Simulation summary

According to DFT (r2SCAN), Na2CaPuF8 in I-4m2 has a saturation magnetization of 0.29 T.
At the r2SCAN+rVV10 level, La$_{4}$Si$_{4}$I$_{3}$ in C2/m shows a shortest Si–Si bond length of 2.38 Å, a shortest La–Si bond length of 3.00 Å and a shortest La–I bond length of 3.24 Å.
According to r2SCAN+U, Ag$_{2}$Co$_{3}$F$_{8}$ in C2/m has an effective mass of holes along c* of 3.5 m_e and an effective mass of holes in the a direction of 20 m_e.
According to DFT (r2SCAN), Tb$_{6}$PuO$_{12}$ in R$\bar{3}$ (remark: 4f levels left out) has an energy above the convex hull of 0.0 meV/atom, a density ρ of 8.57 g/cm³ and a total magnetization excluding 4f moments of 2 μB per formula unit.